## PdSi7O16 (C2, no. 5)
r2SCAN results
remark: the magnetic order is undecided
net magnetic moment μ: 0.08 μ_B/atom

## Na2FeF5 (C2/c, no. 15)
HSE06 results
maximum on-site magnetic moment: 4.09 μ_B
saturation magnetization: 0.00 T
ferromagnetic stabilization energy relative to the lowest competing magnetic order: -20 meV per magnetic atom

## Gd2Si2O7 (P21/c), interstitial Fe
r2SCAN results
binding energy for single-Fe insertion: -4.58 eV
effective volume of one added iron atom: 15.6 Å3
difference in total cell magnetic moment (with minus without one interstitial Fe atom): 2 μ_B

## BaNd2ZnO5 (I4/mcm, no. 140)
r2SCAN results
ρ_calc: 7.16 g/cm³
energy above the convex hull of competing phases: -24 meV/atom

## tetragonal sodium aluminum hydride
r²SCAN+rVV10 results
calculated E_gap: 5.13 eV

## Au4ZnIn2Sn3 (P3m1, no. 156)
r2SCAN results
volume: 22.7 Å³ per atom

## Sc4TiN5 (R-3m, no. 166)
r²SCAN+rVV10 results
area-weighted mean surface energy from the Wulff construction: 1.60 J m-2
area fraction of the dominant facet family in the Wulff shape: 100 %
Wulff shape flatness: 1
degree of elongation of the equilibrium particle shape: 1
sphericity of the Wulff shape: 0.81
5 nm particle formation energy: -2.049 eV/atom

## Ba2Ga3Ge (Fmmm, no. 69), neutral Ga vacancy, gallium chemical potential at its upper limit
r²SCAN+rVV10 results
ΔEf: 2.02 eV

## Nb2B (I4/mcm, no. 140), (1 1 2) slab
r2SCAN results
workfunction: 3.17 eV

## Ag3Cu3P2S8 (P1, no. 1)
r2SCAN results
G: 23 GPa
Young's modulus (Y): 61 GPa

## L12 Cu3Al (Pm-3m), interstitial B
r2SCAN results
effective volume of one added boron atom: 9.6 Å3
difference in total cell magnetic moment (with minus without one interstitial B atom): 0.00 μ_B

## MoRu3 (P-6m2, no. 187), (0001) slab
r2SCAN results
surface energy per unit area: 2.44 J m-2

## Bi7WSi8O28 (P1, no. 1)
r2SCAN results
calculated E_gap: 1.18 eV

## PbHfO4 (I4_1/a, no. 88)
r²SCAN+rVV10 results
bulk elastic modulus: 187 GPa

## alpha-NbO2 (I41/a), interstitial He
r2SCAN results
binding energy for single-He insertion: -1.52 eV
effective volume of one added helium atom: 1.4 Å3
difference in total cell magnetic moment (with minus without one interstitial He atom): 0.00 μ_B

## Pd3Cu3Ga2 (Pmmm, no. 47), (1 1 2) slab
r2SCAN results
workfunction: 4.81 eV

## GeCN3H6I3 (P2_1/c, no. 14)
r²SCAN+rVV10 results
bulk elastic modulus: 8 GPa

## PbZr4S8 (R-3m, no. 166)
r²SCAN+rVV10 results
volume: 24.6 Å³ per atom

## sulvanite Cu3NbTe4 (P-43m, no. 215)
r2SCAN results
remark: another defect is cheaper
energy cost of the most favourable interchange of two atoms of different species: 2.89 eV

## MgGeBr4 (R-3m, no. 166), (0001) slab
r²SCAN+rVV10 results
surface energy per unit area: 0.10 J m-2

## Ba2Ca(BO3)2 (C2/m, no. 12)
r²SCAN+rVV10 results
net magnetic moment μ: 0.00 μ_B/atom

## Ni7O8 (Fm-3m, no. 225)
r2SCAN results
ρ_calc: 6.36 g/cm³
energy above the convex hull of competing phases: -10 meV/atom
cohesive energy: 4.84 eV/atom

## aluminum monosulfide (AlS) (P6_3/mmc, no. 194)
r²SCAN+rVV10 results
E_form: -1.01 eV/atom

## Lu2CTe (P6_3/mmc, no. 194), (10-12) slab
r²SCAN+rVV10 results
workfunction: 3.07 eV